PET-OMat-S (machine-learned potential) run on RuPt3 in Pm-3m finished: energy of mixing from Pt and Ru in the Fm-3m structure = 41.11 meV/atom